When the (010) surface plane of orthorhombic Gd3GaO6 in Cmc21, No. 36 (terminated by 2 O, with O beneath) is calculated with DFT-r2SCAN, the γ_surf is 1.75 J/m².

When a magnesium self-interstitial (Mg_i) in trigonal Mg2CdO3 in P-3m1, No. 164 is calculated with r²SCAN with HSE06 band edges (remark: further charges may be stable), the no-phonon line energy for hole trapping by the defect in charge state +1 is 2.80 eV, the relaxation energy for hole capture in charge state +1 is 0.68 eV, the emission peak energy for radiative hole capture in charge state +1 is 2.12 eV and the photoluminescence linewidth at room temperature for recombination of a valence-band hole with the defect in charge state +1 is 0.57 eV.